DFT results

[PBEsol at r²SCAN's lattice] quartz-type germanium(IV) oxide, H-H pair (H_{i}–H_{i}), q = 0, point group C2: H–H bond length at the defect = 0.760 Å